Computed values

formula; symmetry; method; result
TmCaCsCl6; P312; r²SCAN+rVV10; "⟨V_Bader⟩(Cs) 39.6 Å3; ⟨V_Bader⟩(Ca) 13.1 Å3; ⟨V_Bader⟩(Tm) 13.8 Å3; ⟨V_Bader⟩(Cl) 35.6 Å3"
Nb2W5; R-3m; r2SCAN; "⟨V_Bader⟩(Nb) 13.8 Å3; ⟨V_Bader⟩(W) 17.5 Å3"
Ni5Ce2B4; C2/m; r2SCAN; "⟨V_Bader⟩(Ce) 18.7 Å3; ⟨V_Bader⟩(Ni) 12.5 Å3; ⟨V_Bader⟩(B) 8.5 Å3"
Sr2AlSn3; Cm; r2SCAN; "⟨V_Bader⟩(Sr) 21.2 Å3; ⟨V_Bader⟩(Al) 21.8 Å3; ⟨V_Bader⟩(Sn) 37.7 Å3"